We ran r²SCAN on a (001)-oriented surface of Fe4Ni5 in I4/mmm, no. 139 and found that its γ_surf is 2.40 J/m².

We ran r2SCAN+rVV10 on a (210)-oriented surface of Hg4Se3S in Pmn21, no. 31 (remark: perhaps lowered by a distortion) and found that its γ_surf is 0.27 J/m².

When a (31-1)-oriented surface of GaGeO3 in C2/c, no. 15 is calculated with r²SCAN, the γ_surf is 0.25 J/m².

We ran r²SCAN on a (20-1)-oriented surface of CuHg2InSe4 in Cm, no. 8 and found that its γ_surf is 0.20 J/m².

We ran r²SCAN on a (130)-oriented surface of Sm2Pd5Cu5 in Cmmm, no. 65 and found that its γ_surf is 1.46 J/m².

We ran r²SCAN on a (100)-oriented surface of orthorhombic lanthanum manganese oxide and found that its γ_surf is 1.08 J/m².

When a (001)-oriented surface of RbSrNb2O6 in P4/mmm, no. 123 is calculated with r2SCAN+rVV10, the γ_surf is 1.29 J/m².

We ran r²SCAN on a (110)-oriented surface of TaNb6Ga in Pm-3, no. 200 and found that its γ_surf is 2.56 J/m².